DFT results

coincidence interface of Si-terminated NiSi2(111) with Ta-terminated WC-type TaN(0001), commensurate 7:12 interface supercell, rotated 10.9°, TaN strained -1%/-1%
functional: r²SCAN+rVV10
remark: the same calculation in r2SCAN missed its lab check; an idealized interface
adhesion work: 4.09 J/m2
work of separation along the original interface plane, each face keeping its interfacial atoms: 4.09 J/m2

hydrogen-passivated germanium (110) surface, reaction H(g) + H* → H2(g) (abstraction by a radical) at a surface Ge atom, 1.36 nm² surface cell
functional: r²SCAN+rVV10
remark: this method missed its lab check on barriers; no saddle was found
activation energy from the start of the reaction path: 0.00 eV

gas-phase dissociative electron attachment e⁻ + GaMe(SiMe3) → Ga(SiMe3) + CH3⁻
functional: r²SCAN-D4//ωB97X-D3(BJ)
remark: not checked against measurements
0 K thermochemical limit for the reaction: 2.00 eV

Ag_2/1T-HfS$_{2}$ (monolayer), best structure from the search, no reaction with the substrate
functional: PBEsol
remark: the same calculation in r2SCAN+rVV10 missed its lab check
per-atom dissociation energy of the supported cluster into isolated adatoms: -0.13 eV
E$_{detach}$ (one atom to an isolated adatom): -0.27 eV
formation energy per atom with respect to bulk metal: 1.53 eV
average binding energy per atom of the supported cluster, free-atom reference (positive = bound): 1.56 eV

polar o-HfO$_{2}$ with 3.12% of the cations replaced by Ba and 1.56% of the O sites left vacant as compensation, biaxially strained (+1%) (111) film, single Hf$_{31}$BaO$_{63}$ SQS, coherent polarization reversal through the tetragonal structure
functional: r²SCAN+rVV10
remark: the tetragonal structure is distorted
volume per cation site (TS): 33.68 Å³
calculated VBM–CBM gap (at the transition state): 4.69 eV

Si–O bond hydrolysis of Si(OCH$_{2}$CH$_{3}$)$_{3}$-OCH$_{2}$CH$_{3}$ in water, extra explicit H2O: 3, medium: pure water, mechanism: associative
functional: ωB97M-V/SMD//B3LYP-D4
remark: this method missed its lab check
gas-phase electronic contribution to the activation free energy at 25 °C: 39.2 kJ mol⁻¹
implicit solvation term in ΔG‡ (25 °C): -6.9 kJ mol⁻¹
zero-point energy contribution to the Gibbs free energy of activation at 25 °C: 12.7 kJ mol⁻¹
thermal enthalpy contribution to the Gibbs free energy of activation at 25 °C: -6.5 kJ mol⁻¹
entropy term (-TΔS) of the free energy barrier at 25 °C: 62.7 kJ mol⁻¹

gas-phase reaction LaMe3 → LaMe2 + Me
functional: a collision-limit estimate on CCSD(T)//PBE0-D3(BJ)
remark: not checked against measurements
log10 k$_{∞}$ (s⁻¹), upper bound, 200 °C: -10.8
log10 k$_{∞}$ (s⁻¹), upper bound, 300 °C: -5.8
log10 k$_{∞}$ (s⁻¹), upper bound, 400 °C: -2.4

4H-SiC (P6$_{3}$mc), antimony-on-carbon substitution, at the 2b position with 4 silicon neighbors averaging 1.88 Å away, atoms exchanged with the elements in their pure form
functional: r²SCAN with HSE06 band edges
remark: not converged with the cell's size; not checked against measurements
E$_{form}$ (E$_{F}$ at midgap): 7.05 eV
most stable charge state with the Fermi level at midgap: 1 e

wurtzite-type AlN with zinc substituted on 8.33% and zirconium on 8.33% of the cation sites, (0001) film, biaxial strain ε = -2%, one Al$_{40}$Zn$_{4}$Zr$_{4}$N$_{48}$ quasirandom cell, no domain walls
functional: r²SCAN
remark: not checked against measurements
stiffness tensor element c$_{11}$: 387 GPa
stiffness tensor element c$_{12}$: 166 GPa
stiffness tensor element c$_{13}$: 119 GPa
stiffness tensor element c$_{33}$: 373 GPa
stiffness tensor element c$_{44}$: 95 GPa

*CH$_{3}$C(CH$_{2}$)(CH$_{3}$)N → *CH$_{3}$C(CH$_{2}$)CH$_{3}$ + *N over Mo(321)
functional: optB88-vdW//rev-vdW-DF2
remark: not checked against measurements
surface reaction energy ΔE, each adsorbate in its own cell: -0.16 eV

hydroxylated monoclinic-phase HfO$_{2}$ ($\bar{1}$11), OH site density 2.3 per nm² terminal plus 2.3 per nm² bridging, reaction O-Hf(MeCp)2(OMe)* + H2O → O-Hf(MeCp)2(OH)* + MeOH (co-reactant's ligand exchange; following O-H* + Hf(MeCp)2Me(OMe) → O-Hf(MeCp)2(OMe)* + CH4; the grafted Hf is bonded to one O of the surface), 1.31 nm² surface cell
functional: ωB97M-V//r²SCAN+rVV10
remark: not checked against measurements
adsorption energy prior to reaction, negative for binding: -1.26 eV
energy change on going from the separated reactants to the separated products: 0.08 eV
overall reaction energy at the best site found, separated reactants to separated products: -0.15 eV
product-complex energy relative to the separated reactants (products adsorbed, not yet desorbed): -0.52 eV
desorption energy of the gaseous product: 0.61 eV

S-decorated O vacancy near the interface of amorphous Al$_{2}$O$_{3}$ on amorphous InGa$_{3}$Zn$_{2}$O$_{8}$, in the amorphous Al$_{2}$O$_{3}$, 0.7 Å away from interface 1
functional: HSE06
remark: one site in one model; a lower structure may be missing; not checked against measurements
S binding energy with E$_{F}$ at the conduction band edge of a-InGa$_{3}$Zn$_{2}$O$_{8}$ (free-atom reference, positive = bound): 3.08 eV